Computed values

the third transition state in the aqueous cleavage of the Ge-N bond of GeF3-NHGe(OH)3 (a cluster model of the oxidised surface of a nitride of Ge) by F⁻, 3 further explicit waters, etchant at 1 mol/L, associative path; at this point: 3 H transfers / ωB97M-V/SMD//B3LYP-D4 / Ge-N Wiberg bond order (bond to the leaving group): 0.61 / intrinsic atomic orbital charge on the central Ge: 1.78 e / intrinsic atomic orbital charge on the leaving N: -1.05 e
the third transition state in the aqueous cleavage of the Ge-N bond of GeF3-NH2 (a cluster model of the oxidised surface of a nitride of Ge) by acid hydrolysis with H3O⁺, 3 further explicit waters, etchant at 1 mol/L, associative path; at this point: Ge-O forms / ωB97M-V/SMD//B3LYP-D4 / Ge-N Wiberg bond order (bond to the leaving group): 0.59 / intrinsic atomic orbital charge on the central Ge: 1.89 e / intrinsic atomic orbital charge on the leaving N: -0.74 e / Ge-O Wiberg bond order (forming bond): 0.04